LDA predicts that a sheet of 4H-PbI2 [P63mc] (3 layers) has an electron affinity of 4.28 eV.